DFT results

| Formula | Symmetry | Case | Theory | Result |
|---|---|---|---|---|
| mercury phosphide HgP₂ | No. 96 | - | DFT-PBEsol | unit-cell edge length a 5.252 Å; unit-cell parameter c 19.61 Å; crystal density 6.449 g/cm³; avg. NN distance rNN 2.280 Å; minimum distance between any two atoms 2.176 Å |
| AlB2-type CrB2 | P6/mmm | Sn substituting for Cr, 12.5% Sn | DFT-PBEsol | D(E) averaged from about 0.4 eV below to about 0.4 eV above EF 0.593 states/eV per atom; spin polarization around the Fermi energy 35.41 %; net spin magnetic moment per cell 9.532 μ_B; largest atomic spin magnetic moment 1.403 μ_B |
| lithium strontium ruthenium oxide LiSr₃Ru₂O₉ | No. 147 | neutral hydrogen in an interstitial position, 45 atoms per supercell | r2SCAN+SOC | D(E) averaged from about 0.4 eV below to about 0.4 eV above EF 0.551 states/eV per atom |
| strontium lanthanum copper arsenide SrLaCu₂As₂ | No. 164 | strontium-site tantalum, site fraction 1/4 | DFT-r2SCAN | substitution energy E_sub 5.0 eV |